Task: estimate the hybrid DFT (HSE06) result for Br2Cl2K2O2Os in Fmmm, #69.
Answer: highest zone-centre vibration of the computed cell 1005 cm⁻¹

Q: What does DFT (r2SCAN) give for ordered SnSe0.5S1.5 in R-3m, #166 (ε_biax = -2.4% in the (0001) plane)?
A: The strain normal to the (0001) plane is 1.015 %.